First-principles data

4H-SiC (P63mc), W on C's site, 4H polytype, hexagonal (h) C site, neutral, W relaxed off the site, like an interstitial beside a vacancy by DFT-PBEsol (remark: from a small supercell, whose images affect the defect strongly) => minimum principal value of the onsite force-constant tensor Φii of the tungsten atom 20.3 eV/Å², on-site force constant of W along the intermediate principal axis 34.0 eV/Å², on-site spring constant k_max of tungsten in the direction of greatest stiffness 39.0 eV/Å²